Simulation summary

When a neutral Ta vacancy in K3ScTa2O9 (P-3m1) (30-atom cell) is calculated with optB88-vdW, the N(E) within ~0.4 eV of E_F is 0.545 states/eV per atom.
When the (100) surface of TaCo2Al5 (I4/mmm) (9.7 Å film) is calculated with PBEsol, the electron work function is 4.6 eV.
When a (100) film of Zr2ZnIn (about 11 Å thick ({110} on the underlying tetragonal axes), with Cd for the outermost In) is calculated with r2SCAN, the calculated electronic band gap is 0.0 eV.
When the (100) surface plane of monoclinic Co2PtNi8 (#12) (12.3 Å film) is calculated with BEEF-vdW, the electron work function is 4.7 eV.